Calculated properties

VMo<sub>2</sub>ZrS<sub>8</sub> (space group No. 44), W<sub>Mo</sub>, 1 in every 4 substituted | r2SCAN+D3(BJ) | ΔE<sub>sub</sub>: 0.2 eV
GaCoSc<sub>2</sub>, (110)-oriented slab, ca. 9 Å thick, outermost gallium exchanged for copper | HSEsol | electronic density of states near the Fermi level (within about 0.2 eV): 0.673 states/eV per atom
AuPd<sub>8</sub> (space group No. 139), Va<sub>Pd</sub><sup>×</sup> (next to 2 Au and 10 Pd), supercell of 27 atoms | r2SCAN | mean radial shift ⟨Δr⟩ of the defect's first neighbours (negative if inward): -0.039 Å | maximum displacement of a host atom from its unrelaxed position: 0.066 Å
thortveitite (Sc<sub>2</sub>Si<sub>2</sub>O<sub>7</sub>), Ti<sub>Si</sub>, 1 in every 8 substituted | SevenNet-0 (machine-learned potential) | ΔE<sub>sub</sub>: -0.5 eV
AlCoAg<sub>2</sub>F<sub>7</sub> weberite, O<sub>F</sub> (next to 2 Co), 1 in every 28 substituted | r2SCAN+rVV10 (remark: doubtful: it includes the strain energy of another functional's geometry) | ΔE<sub>sub</sub>: 1.9 eV
Bi<sub>3</sub>Sb<sub>2</sub>Se (space group No. 12) | PBEsol | bulk modulus B: 59 GPa
ordered W<sub>0.5</sub>Mo<sub>0.5</sub>STe, As<sub>S</sub> (next to 1 Mo and 2 W) in a sheet, 1 in every 12 substituted | r2SCAN | net spin magnetic moment per cell: 1 μ_B | maximum site-projected spin moment: 0.158 μ_B
Sn<sub>3</sub>In (space group No. 139) | PET-MAD-S 1.6 (machine-learned potential) (remark: doubtful: it relaxed to a cell whose proportions differ from the given one's by over 8%) | C<sub>11</sub>: 50.10 GPa | C<sub>12</sub>: 51.33 GPa | C<sub>13</sub>: 41.93 GPa | C<sub>33</sub>: 45.53 GPa | C<sub>44</sub>: 11.96 GPa
Al<sub>5</sub>Cu<sub>2</sub>CoRu<sub>2</sub> (space group No. 99), Co<sub>Cu</sub><sup>×</sup> (next to 8 Al, 5 Cu and 1 Ru), pure-element reservoirs, 40-atom supercell | PET-OMat-S (machine-learned potential) | formation energy: -0.5 eV
InNi<sub>6</sub>Sb (space group No. 187), In<sub>Ni</sub><sup>×</sup> (site 2 of 2), supercell of 24 atoms | r2SCAN | electronic density of states near the Fermi level (within about 0.4 eV): 0.700 states/eV per atom
CSi<sub>7</sub> (space group No. 12) | r2SCAN-L | electronic density of states near the Fermi level (within about 0.2 eV): 0.394 states/eV per atom
bixbyite Ga<sub>2</sub>O<sub>3</sub>, Va<sub>Ga</sub><sup>×</sup> (site 1 of 2), supercell of 40 atoms | PBEsol+D3(BJ) | net spin magnetic moment per cell: 3 μ_B | maximum site-projected spin moment: 0.599 μ_B